Simulation summary

According to r²SCAN molecular dynamics, the recoil ejection of O from the surface of initially clean W(110) with 10.6 O atoms added per nm² (outermost O atom with 3 O-W bonds to the surface, recoil along the outward surface normal, 0.85 nm² cell, 0 K) (remark: not checked against measurements) has an estimated asymptotic outward kinetic energy of O for an initial recoil energy of 7.486 eV of 0.24 eV and an estimated asymptotic outward kinetic energy of O for an initial recoil energy of 10.21 eV of 3.01 eV. At the r²SCAN molecular dynamics level, the recoil ejection of O from the surface of initially bare cubic TaN(100), then modified (N replaced by O: 10.4 per nm²) (outermost O atom with 2 O-Ta bonds to the surface, recoil along the outward surface normal, 0.77 nm² cell, 0 K) (remark: not checked against measurements) shows an estimated asymptotic outward kinetic energy of O for an initial recoil energy of 12.5 eV of 3.56 eV.